Bi₂Pb₃Po₂S₄ in No. 166 / r2SCAN+rVV10 / distance to the next valence band 0.39 eV
CaCu₆Mg₆ in No. 71 / r²SCAN / permittivity at 633 nm (ε1) -17 / permittivity at 633 nm (ε2) 6.5
H₆MnNaSr₂ in No. 225 / r²SCAN / mean Bader charge (Na) 0.80 e / mean Bader charge (Sr) 1.43 e / mean Bader charge (Mn) 0.45 e / mean Bader charge (H) -0.68 e
FeMg₂O₆W in No. 14 / r2SCAN+U / bulk modulus 147 GPa